First-principles data

With r²SCAN+rVV10//rev-vdW-DF2, we obtain for the reaction CH3C(CH)NCHCHNC(CH3)CH3* → CH3C(CH)NCHCHNC(CH2)CH3* + H* on Al/Ni-terminated NiAl(110) (remark: the same calculation in rev-vdW-DF2 missed its lab check) an activation energy from the adsorbed reactant of 0.85 eV.
Calculations on the reaction Al(CH3)3I* → Al(CH3)2I* + CH3* on Al-terminated Al3Ta(110) with rev-vdW-DF2 (remark: this method missed its lab check; only an estimate, as no saddle converged) yield an activation energy from the adsorbed reactant of 0.47 eV.
With optB88-vdW//rev-vdW-DF2, we obtain for Mo(NH)Br2* dissociation to MoNBr2* and H* on the Mo/N termination of β-Mo2N(001) (remark: the same calculation in rev-vdW-DF2 missed its lab check; a lower path, on which other bonds change too, may exist) an activation energy from the adsorbed reactant of 1.22 eV.
With RPBE//rev-vdW-DF2, we obtain for cleavage of bromine from surface-bound SiBr2, with SiBr and Br both staying adsorbed, on NbSi2(10-12) terminated by silicon an activation energy from the adsorbed reactant of 0.12 eV and a transition-state energy relative to the gas-phase reactant of -1.16 eV.